Calculated properties

When Cl substituting for Ni at the coincidence interface of NiAl(110) with bcc Ta(110) (A = 0.70 nm² per solute, coincidence lattice of 2:3 surface meshes, azimuthal rotation 0°, Ta strained by 0.1% and 0.1%) is calculated with DFT (r2SCAN) (remark: not checked against measurements; an idealized interface, with no sites tried inside the Ta; the conductor would break within itself first), the free-surface segregation energy (substitutional, bulk NiAl reference, solute on the NiAl fracture face, negative = binding) is -4.94 eV.

We ran DFT (r2SCAN) on Cl substituting for Ni at the coincidence interface of NiAl(110) with Si-terminated 3C-SiC(111) (one solute atom per 1.16 nm², matched at 10:14 surface cells, rotated by 10.9°, SiC strained by 1.4% and -0.6%) (remark: not checked against measurements; an idealized interface, with no sites tried inside the SiC) and found that its free-surface segregation energy (substitutional, bulk NiAl reference, solute on the NiAl fracture face, negative = binding) is -5.04 eV.

We ran DFT (r2SCAN) on Cl substituting for Ni at the coincidence interface of NiAl(110) with Ru(0001) (one solute atom per 0.93 nm², matched at 8:15 surface cells, rotated by 30°, Ru strained by -0.2% and -2.2%) (remark: not checked against measurements; an idealized interface, with no sites tried inside the Ru; the conductor would break within itself first) and found that its free-surface segregation energy from a substitutional site in bulk NiAl (negative if bound) (solute on the Ru fracture surface) is -5.01 eV.